{"compound": "TiAuAl", "system": "(11-20) film, about 11 Å thick, with In for the outermost Al", "method": "hybrid DFT (HSE06)", "work function [eV]": 4.5}